Simulation summary

formula; symmetry; case; functional; result
FePdPt2; P4/mmm; -; DFT-LDA; "density of electronic states g(E) within roughly 0.2 eV on either side of the Fermi level 1.211 states/eV per atom; largest atomic spin magnetic moment 3.076 μ_B"
TiTa3Si2; Fmm2; -; DFT (PBEsol); "density of electronic states g(E) within roughly 0.2 eV on either side of the Fermi level 0.610 states/eV per atom; arithmetic mean of the Voigt and Reuss shear moduli 130.4 GPa; E_Hill 323.6 GPa; ⟨ρλ⟩ (orientational average) 14.00 10⁻¹⁶ Ω m²; ν (Hill average) 0.241; vL (polycrystal) 5.775 km/s"
SrHgIn2Ge; I4mm; (110) in-plane biaxial strain of -1.6%; DFT (PBEsol); "density of electronic states g(E) within roughly 0.2 eV on either side of the Fermi level 0.305 states/eV per atom; strain energy per atom 2.213 meV/atom; average in-plane stress (tensile positive) -0.980 GPa"
Co3Si; P63/mmc; -; rVV10; density of electronic states g(E) within roughly 0.2 eV on either side of the Fermi level 1.162 states/eV per atom
AuGe; P63/mmc; -; DFT (PBEsol); "density of electronic states g(E) within roughly 0.2 eV on either side of the Fermi level 0.328 states/eV per atom; mean Fermi velocity ⟨vF⟩ 10.73 10⁵ m/s; free-carrier plasma energy averaged over all directions 7.463 eV; ab-plane unscreened plasma frequency 7.614 eV; free-carrier plasma energy in the c direction 7.151 eV; ⟨ρλ⟩ (orientational average) 9.908 10⁻¹⁶ Ω m²"
V3Pd; Pm-3n; using the V3Ni cell parameters; r2SCAN+rVV10; density of electronic states g(E) within roughly 0.2 eV on either side of the Fermi level 1.449 states/eV per atom
CuIn; P63/mmc; +3% uniaxial strain along [1-100]; DFT (PBEsol); "density of electronic states g(E) within roughly 0.2 eV on either side of the Fermi level 0.424 states/eV per atom; mean Fermi velocity ⟨vF⟩ 10.39 10⁵ m/s; strain energy per atom 1.550 meV/atom; tension-positive uniaxial stress 1.127 GPa"
YLaSi2; Pmc21; using the CaLaSi2 cell parameters; r2SCAN meta-GGA; density of electronic states g(E) within roughly 0.2 eV on either side of the Fermi level 0.625 states/eV per atom
Y4AgAl3; Pmmm; using the Sc4AgAl3 cell parameters; DFT-LDA; density of electronic states g(E) within roughly 0.2 eV on either side of the Fermi level 0.602 states/eV per atom
BaInGa3; I-4m2; -; AM05; density of electronic states g(E) within roughly 0.2 eV on either side of the Fermi level 0.242 states/eV per atom
Ge8SiC; Imm2; -1.2% biaxial strain in the (001) plane; vdW-DF-C09; "density of electronic states g(E) within roughly 0.2 eV on either side of the Fermi level 0.097 states/eV per atom; strain energy per atom 2.469 meV/atom; average in-plane stress (tensile positive) -1.595 GPa"
Mg2LuAg; F-43m; -; DFT-LDA; "density of electronic states g(E) within roughly 0.2 eV on either side of the Fermi level 0.631 states/eV per atom; mean Fermi velocity ⟨vF⟩ 4.945 10⁵ m/s"